HSE06 hybrid DFT gives an indium atom occupying a silicon lattice site in TiNb$_2$Si$_2$ (space group P4/mbm, tetragonal) (on 1 of 12 sublattice sites) a substitution energy E$_{sub}$ of 2.86 eV.
PET-OMat-S (machine-learned potential) gives a sulfur atom occupying a carbon lattice site in Al$_4$CO$_4$ (space group Cmc2$_1$, orthorhombic) (on 1 of 4 sublattice sites) a substitution energy E$_{sub}$ of 2.34 eV.
HSE06 hybrid DFT predicts that a cobalt atom occupying an aluminum lattice site in chalcopyrite LiAlTe$_2$ (on 1 of 10 sublattice sites) (remark: doubtful: it includes the strain energy of another functional's geometry) has a substitution energy E$_{sub}$ of 1.95 eV.
HSE06 hybrid DFT gives an oxygen atom occupying a chlorine lattice site (site 4 of 4) in Li$_3$CuCl$_4$ (space group R3m, rhombohedral) (on 1 of 16 sublattice sites) (remark: doubtful: it includes the strain energy of another functional's geometry) a substitution energy E$_{sub}$ of 1.55 eV.